First-principles data

crystal  symmetry  system  expt.  method  remark  result
Al2Te5  I4/m  -  -  r²SCAN  -  density 4.940 g/cm³; mean distance to the nearest neighbour 2.705 Å; lattice constant a 8.205 Å; lattice constant c 6.910 Å; mean distance from the Al site to its 4 nearest neighbours 2.648 Å
HfTiAg4Al2  P-6m2  -  -  PET-OMat-S (machine-learned potential)  without LO-TO splitting  highest zone-center phonon 288 cm⁻¹
Ca2CdO3  Immm  -  -  PBEsol  -  volume 14.1 Å³ per atom
SnSiO4  I-4  -  -  PBEsol  -  volume 17.9 Å³ per atom
ZrNb2Si2C5  R3m  -  -  HISS  -  density of states within about 0.2 eV of the Fermi level 0.269 states/eV per atom
CaNiF6  R-3  -  -  DD-r2SCANH  -  computed smallest direct gap 6.764 eV
InAl4As2Sb3  Cm  +1% uniaxial strain along [010]  -  r²SCAN  -  volume 27.7 Å³ per atom
Pb2Sn2TeS2Se  Cm  -  -  GLLB-SC  doubtful  hole mass (harmonic mean over directions) 0.132 m_e
RbCaH2F  P4/mmm  +1.6% uniaxial strain along [100]  -  r2SCAN+D4  without LO-TO splitting  highest zone-center phonon 1168 cm⁻¹
KAgSbCl6  C2  -  -  PBEsol  -  formation energy -0.98 eV per atom
RuCoGa2  C2/m  -  -  PBEsol+DMFT  -  largest lasting moment of a d shell in the paramagnet 0.196 μB; largest instantaneous moment of a d shell 1.416 μB; mass enhancement of the quasiparticles 1.388
Ba2Te2SeS  P1  +2.4% biaxial strain in the (001) plane, other dimensions held  -  vdW-DF-cx  -  computed smallest direct gap 0.875 eV
TiRu3  Pm-3m  -  -  PET-OMat-S (machine-learned potential)  -  lowest optical phonon at the zone centre (negative if imaginary) 113.5 cm⁻¹
ytterbium oxychloride  R-3m  at 2 GPa  YbOCl (SmSI type, R-3m) at ambient pressure: a = 3.726 Å  r2SCAN+D3(BJ)  -  lattice constant a 3.697 Å; lattice constant c 26.66 Å; density 7.090 g/cm³; mean distance to the nearest neighbour 2.383 Å; shortest distance from Cl to its first shell of neighbours 2.726 Å; longest distance from Cl to its first shell of neighbours 2.726 Å
NbZnIn2  P4/mmm  -  -  r2SCAN+SOC  -  density of states within about 0.2 eV of the Fermi level 0.600 states/eV per atom; mean Fermi velocity 4.519 10⁵ m/s
Nb2TiAu2  I4/mmm  on the lattice of Nb2VAu2  -  HSE06  -  computed band gap 0.00 eV